Simulation summary

- stannite Cu2HgGeS4, Pd substituting for Hg, site fraction 1/4: r2SCANh (remark: doubtful) total spin magnetic moment of the cell 2 Bohr magnetons, maximum atom-resolved spin moment 0.764 Bohr magnetons
- orthorhombic BaPbSn2O6 (Pmm2, No. 25), K substituting for Ba, site fraction 1/4: DFT-PBEsol (remark: doubtful) total spin magnetic moment of the cell 0.022 Bohr magnetons, maximum atom-resolved spin moment 0.020 Bohr magnetons
- monoclinic ordered Sc0.5Al0.5N (Pm, No. 6), neutral Al monovacancy (site 3 of 4), 32-atom supercell: DFT (r2SCAN) (remark: doubtful: the cell, or its vacuum, may be too small for this result) total spin magnetic moment of the cell 1 Bohr magnetons, maximum atom-resolved spin moment 0.253 Bohr magnetons
- rhombohedral Bi2Se3 (R-3c, No. 167), Sn substituting for Bi, site fraction 1/12: r2SCAN+rVV10 (remark: doubtful: the moment doesn't fit the electron count, so bands are partly filled on this k-mesh) total spin magnetic moment of the cell 0.556 Bohr magnetons, maximum atom-resolved spin moment 0.101 Bohr magnetons
- 413 MAX phase Ti4AlN3, Fe substituting for Ti (6-fold site), 4.17% Fe substitution: GAM (remark: doubtful: the moment doesn't fit the electron count, so bands are partly filled on this k-mesh) total spin magnetic moment of the cell 4.399 Bohr magnetons, maximum atom-resolved spin moment 3.384 Bohr magnetons
- trigonal Li2BaMnV2O8 (P-3, No. 147), neutral vanadium antisite on the Li site, 42-atom supercell: N12 total spin magnetic moment of the cell 19 Bohr magnetons, maximum atom-resolved spin moment 4.352 Bohr magnetons
- monoclinic Sc3InAl3N7 (Cm, No. 8), Pb substituting for Sc (site 3 of 3), site fraction 1/9: DFT-PBEsol total spin magnetic moment of the cell 0.996 Bohr magnetons, maximum atom-resolved spin moment 0.183 Bohr magnetons
- 4H-ZnS (P6_3mc, No. 186), Rh substituting for Zn (site 2 of 2), site fraction 1/16: DFT-PBEsol (remark: doubtful: the moment doesn't fit the electron count, so bands are partly filled on this k-mesh) total spin magnetic moment of the cell 1.875 Bohr magnetons, maximum atom-resolved spin moment 0.938 Bohr magnetons